DFT results

PBEsol predicts that the (100) surface plane of In4AlP4Sb in Imm2, no. 44 (8.4 Å thin film) has a surface energy of 0.6 J/m². PET-MAD-S 1.6 (machine-learned potential) predicts that the (001) surface plane of TlZnCl3 in C2/m, no. 12 (14.6 Å thin film) has a surface energy of 0.1 J/m². r2SCAN predicts that the (101) surface plane of V4SiSb2 in I4/mcm, no. 140 (6.3 Å thin film) has a surface energy of 1.7 J/m². MACE-MPA-0 (machine-learned potential) gives the (11-20) surface plane of LiTiTe2 in P-3m1, no. 164 (9.7 Å thin film) a surface energy of 0.4 J/m². TM gives the (10-10) surface of MgZn5Se4Te2 in P31m (18.5 Å film) (remark: doubtful: it includes the strain energy of another functional's geometry) a surface energy of 0.3 J/m². vdW-DF2 gives the (010) surface plane of ZrPdSn in Pnma, no. 62 (9.0 Å thin film) (remark: doubtful: it includes the strain energy of another functional's geometry) a surface energy of 0.9 J/m². r2SCAN gives the (110) surface of Fe4PtPd2Ni3 in P4mm (7.4 Å film) a surface energy of 2.1 J/m². HSE06 predicts that the (010) surface of BaPtNiAl5 in Imm2 (14.4 Å film) (remark: doubtful: it includes the strain energy of another functional's geometry) has a surface energy of 1.2 J/m². r²SCAN+D3(BJ)-ATM predicts that the (010) surface plane of Mg2ZnO3 in Ama2, no. 40 (11.9 Å thin film) has a surface energy of 1.0 J/m². LDA gives the (010) surface plane of arsenopyrite-type FeAsSe (14.5 Å thin film) (remark: doubtful: it includes the strain energy of another functional's geometry) a surface energy of 1.4 J/m². HSE06 predicts that the (101) surface plane of CuGa2Te4 in I-42m, no. 121 (5.2 Å thin film) (remark: doubtful: it includes the strain energy of another functional's geometry) has a surface energy of 0.4 J/m². TM predicts that the (100) surface of Sr2Ag2In in C2/c (20.5 Å film) (remark: doubtful: it includes the strain energy of another functional's geometry) has a surface energy of 0.7 J/m². HISS+SOC predicts that the (010) surface plane of CsNa2H2F in Immm, no. 71 (4.6 Å thin film) (remark: doubtful: it includes the strain energy of another functional's geometry) has a surface energy of 0.2 J/m². SevenNet-l3i5 (machine-learned potential) gives the (001) surface of Ag2ClF2 in Fddd (7.1 Å film) a surface energy of 0.1 J/m². r²SCAN+SOC predicts that the (101) surface plane of AgPbSeF in P4/nmm, no. 129 (11.2 Å thin film) (remark: doubtful: it includes the strain energy of another functional's geometry) has a surface energy of 0.5 J/m². PBEsol+SOC predicts that the (100) surface of IrCo7Ni2 in C2/m (6.2 Å film) has a surface energy of 2.9 J/m². rigid-ion Morse (force field) predicts that the (10-11) surface plane of BaAl2Ti2O8 in P-3, no. 147 (4.1 Å thin film) has a surface energy of 1.0 J/m². HSE06 gives the (110) surface of CoCu2Al2 in I4mm (4.2 Å film) (remark: doubtful: it includes the strain energy of another functional's geometry) a surface energy of 1.0 J/m². PBEsol predicts that the (010) surface plane of NbCuSn in Pnma, no. 62 (7.8 Å thin film) has a surface energy of 1.8 J/m². HSE06 gives the (010) surface plane of In2MnZr2S6 in C2/m, no. 12 (16.3 Å thin film) (remark: not the ground state) a surface energy of 0.7 J/m². PET-MAD-S 1.6 (machine-learned potential) predicts that the (110) surface of Heusler ScPd2Al in Fm-3m (8.9 Å film) has a surface energy of 1.4 J/m². r²SCAN+SOC predicts that the (11-20) surface plane of BaSrPt2Ga2 in P-3m1, no. 164 (4.4 Å thin film) (remark: doubtful: it includes the strain energy of another functional's geometry) has a surface energy of 0.7 J/m². HSE06 predicts that the (10-10) surface plane of Sc3Ru3Ge2Si in P-62m, no. 189 (12.0 Å thin film) (remark: doubtful: it includes the strain energy of another functional's geometry) has a surface energy of 2.2 J/m². r2SCAN predicts that the (110) surface plane of Y5ScCu4 in P4/mmm, no. 123 (7.3 Å thin film) has a surface energy of 1.2 J/m². r2SCAN predicts that the (101) surface of VRh in P4/mmm (8.7 Å film) has a surface energy of 2.5 J/m². HSE06 predicts that the (11-20) surface plane of Sc4PtAu2Zn in R-3m, no. 166 (11.7 Å thin film) (remark: doubtful: it includes the strain energy of another functional's geometry) has a surface energy of 1.3 J/m². PBEsol predicts that the (10-10) surface of Ca2CdO3 in P-3m1 (8.8 Å film) has a surface energy of 1.8 J/m². LDA gives the (10-10) surface plane of YRhIn in P-62m, no. 189 (19.2 Å thin film) (remark: doubtful: it includes the strain energy of another functional's geometry) a surface energy of 1.5 J/m². HSE06 gives the (100) surface plane of Ti2NbGe2 in P4/mbm, no. 127 (6.8 Å thin film) (remark: doubtful: it includes the strain energy of another functional's geometry) a surface energy of 2.5 J/m². MACE-MPA-0 (machine-learned potential) gives the (101) surface plane of Zr5AlPb2 in I4/mcm, no. 140 (12.3 Å thin film) a surface energy of 1.4 J/m². r2SCAN gives the (11-20) surface of Zr3TiAs4 in P3m1 (5.6 Å film) a surface energy of 1.5 J/m². PBEsol gives the (11-20) surface plane of Na4CdAs2 in R-3m, no. 166 (7.7 Å thin film) a surface energy of 0.4 J/m².